Computed values

compound  case  method  shortest bond length from Cu to the ligand's phosphoryl O [Å]  longest bond length from Cu to the ligand's phosphoryl O [Å]  shortest bond length from Cu to water [Å]  longest bond length from Cu to water [Å]
[Cu(H2PO4)3(H2O)2]- in aqueous media  square pyramidal, doublet, ligand bound by 3 phosphoryl O, protonated at phosphoryl O ×6; ligand, in any protonation state: phosphate  B3LYP-D4/C-PCM with no outer waters  1.952  2.253  2.016  2.047